1. Ba2MnVO6 (P4/mmm): MACE-MPA-0 (machine-learned potential) minimum optical phonon frequency ω_min at the Γ point (imaginary modes negative) -362.4 cm⁻¹
2. Ge2 Mo1 Si2 W1 (Amm2, orthorhombic): PET-OMAD-S (machine-learned potential) minimum optical phonon frequency ω_min at the Γ point (imaginary modes negative) 108.2 cm⁻¹
3. Hg1 O2 Zn1 (P3m1, trigonal): SevenNet-l3i5 (machine-learned potential) minimum optical phonon frequency ω_min at the Γ point (imaginary modes negative) 39.77 cm⁻¹
4. As2 Cd1 Ge1 (I-42d, tetragonal), same cell size and shape as CdSiAs2: optB88-vdW minimum optical phonon frequency ω_min at the Γ point (imaginary modes negative) 24.05 cm⁻¹
5. hexagonal diamond Si, [0001] axis strained by +2.4%, remaining dimensions unchanged: GFN1-xTB (tight binding) minimum optical phonon frequency ω_min at the Γ point (imaginary modes negative) 97.17 cm⁻¹
6. Al2 Li1 Rh1 (Fm-3m, cubic): DFT (r2SCAN) minimum optical phonon frequency ω_min at the Γ point (imaginary modes negative) 211.8 cm⁻¹
7. MgCd2ZnS4 (P3m1): MACE-MPA-0+D3(BJ) (machine-learned potential) minimum optical phonon frequency ω_min at the Γ point (imaginary modes negative) 27.56 cm⁻¹
8. Mg6S3Te2Se (P31m): DFT-PBE minimum optical phonon frequency ω_min at the Γ point (imaginary modes negative) 65.67 cm⁻¹, orientationally averaged electronic relative permittivity ε_r,∞ 4.759, long-wavelength index of refraction (isotropic average) 2.182
9. B1 In1 P2 (P3m1, trigonal): DFT (LDA) minimum optical phonon frequency ω_min at the Γ point (imaginary modes negative) 76.89 cm⁻¹
10. Pt1 S2, sheet: PET-OMat-S (machine-learned potential) minimum optical phonon frequency ω_min at the Γ point (imaginary modes negative) 286.5 cm⁻¹
11. rutile TiO2, biaxial ε_∥ = +0.75%, (001) plane: DFT (r2SCAN) minimum optical phonon frequency ω_min at the Γ point (imaginary modes negative) 49.36 cm⁻¹
12. GaSc4N5 (I4/m): PET-OMat-S (machine-learned potential) minimum optical phonon frequency ω_min at the Γ point (imaginary modes negative) 60.50 cm⁻¹